Simulation summary

rock-salt CaS (Fm-3m) (+1% uniaxial strain along [001]) was studied in PBEsol on HSE06 bands with spin–orbit coupling, where its direction-averaged μ_e at 300 K equals 78.02 cm2/V·s, its longitudinal electron mobility (parallel to stress, 300 K) equals 79.69 cm2/V·s and its average μ_e perpendicular to the stress direction at T = 300 K equals 77.18 cm2/V·s.

Within PBEsol on HSE06 bands with spin–orbit coupling, AlBN2 (P3m1) is found to have a direction-averaged μ_e at 300 K of 136.6 cm2/V·s, an electron mobility (⊥ c, 300 K) of 97.36 cm2/V·s, a 300 K electron mobility along the crystallographic c-axis of 215.1 cm2/V·s, a longitudinal electron mobility (parallel to stress, 300 K) of 97.36 cm2/V·s and an average μ_e perpendicular to the stress direction at T = 300 K of 156.2 cm2/V·s.